Calculations on hexagonal TiAgIn (space group P63/mmc) with PBEsol+SOC yield a density of states within about 0.2 eV of the Fermi level of 0.977 states/eV per atom.

With LDA, we obtain for cubic CaYCdAg (space group F-43m) a density of states within about 0.2 eV of the Fermi level of 0.688 states/eV per atom and a mean Fermi velocity of 4.685 10⁵ m/s.

With r²SCAN+D3(BJ), we obtain for trigonal Hf2TaSe3Te3 (space group P3m1) (-4.5% biaxial strain in the (0001) plane) (remark: doubtful) a density of states within about 0.2 eV of the Fermi level of 0.411 states/eV per atom.

With LDA, we obtain for tetragonal SrHgIn2Ge (space group I4mm) a density of states within about 0.2 eV of the Fermi level of 0.311 states/eV per atom.